formula; symmetry; case; theory; phonon frequency below which 50% of the heat is carried [1/cm]; phonon frequency below which 90% of the heat is carried [1/cm]
L12 Cu3Au; Pm-3m; at a temperature of 300 K; r2SCAN; 57; 132
ceria (CeO2); Fm-3m; at a temperature of 300 K; r2SCAN; 128; 331